Computed values

Formula; Space group; Theory; Computed band-gap energy [eV]
K2Te5; C2/m; hybrid DFT (HSE06); 0.73
InSiTe3; P-31m; G0W0 with spin-orbit coupling; 0.94
CuIn2AsTe2; Imm2; hybrid DFT (HSE06); 0.50
M-LiTa3O8; -; hybrid DFT (HSE06); 5.01
Li5GaGe2O8; Pc; hybrid DFT (HSE06); 5.01
Li2TlBr5; Cm; hybrid DFT (HSE06); 2.54
Ba7SrW8O32; I-4; B3LYP; 6.59
Sc2Al; P63/mmc; hybrid DFT (HSE06); 0.00